Simulation summary

Formula & Space group & Case & Method & Result & experiment \\
\hline
selenium monosulfide & No. 1 & external pressure of 1.5 GPa & HSE06+D3 & d$_{max}$ from Se to its first coordination shell 2.355 Å; relative volume change -13.76 % & - \\
Ti$_4$TaCrB$_4$ & No. 156 & constrained to the Ti$_4$TaCrC$_4$ lattice & r²SCAN & net spin moment 0.1 μ_B/atom & - \\
C$_{16}$H$_4$Cl$_4$Bi$_4$ & No. 2 & - & r2SCAN+D3(BJ) & calculated bandgap 0.0 eV & - \\
silver thiophosphate & No. 121 & - & TASK & effective mass of electrons 0.30 m_0 & - \\
MoAu$_3$ & No. 166 & - & EAM (force field) & Voigt–Reuss–Hill shear modulus 29.17 GPa; Hill-averaged Young's modulus 82.21 GPa; c$_{11}$ 206.0 GPa; c$_{12}$ 130.6 GPa; c$_{13}$ 118.4 GPa; c$_{33}$ 213.3 GPa & - \\
HgCd$_2$SSe$_2$ & No. 8 & - & TASK & effective mass of electrons 0.12 m_0 & - \\
Nb$_2$W$_2$CN$_2$ & No. 44 & - & PBEsol & volume per atom 11 A^3/atom & - \\
ZrIrCo & No. 74 & biaxial ε$_∥$ = -0.5%, (010) plane & r²SCAN & average DOS within approximately ±0.2 eV of the Fermi level 1.083 states/eV per atom; elastic strain energy 1.106 meV per atom; average of the two in-plane principal stresses (tension taken as positive) -2.252 GPa & - \\
PdCu$_2$Te$_6$ & No. 162 & biaxial ε$_∥$ = +1%, (0001) plane & r²SCAN & average DOS within approximately ±0.2 eV of the Fermi level 0.503 states/eV per atom; elastic strain energy 1.480 meV per atom; average of the two in-plane principal stresses (tension taken as positive) 1.102 GPa & - \\
CaLa$_2$MnO$_6$ & No. 148 & - & r²SCAN & c$_{44}$ 47.30 GPa; largest atomic spin magnetic moment 2.638 μ_B; isotropic Poisson ratio (VRH) 0.328; longitudinal wave velocity of the polycrystalline aggregate 5.955 km/s; v$_t$ (polycrystal) 3.011 km/s; θ$_D$ from the mean sound velocity 427.3 K & - \\
bismuth oxytelluride & No. 139 & biaxial ε$_∥$ = +1.6%, (100) plane & r²SCAN & average DOS within approximately ±0.2 eV of the Fermi level 0.036 states/eV per atom; elastic strain energy 3.879 meV per atom; average of the two in-plane principal stresses (tension taken as positive) 2.006 GPa & - \\
ordered Hf$_{0.5}$Ti$_{0.5}$O$_2$ & No. 113 & biaxial ε$_∥$ = -0.5%, (001) plane & PBEsol & unit-cell parameter a 4.680 Å; cell length c 6.169 Å; ρ 7.137 g/cm³; mean nearest-neighbour (NN) spacing 1.968 Å; d$_{min}$(Ti–first shell) 1.943 Å; d$_{max}$ from Ti to its first coordination shell 1.992 Å & unstrained Hf0.5Ti0.5O2 (Pbcn): density = 7.21 g/cm³ \\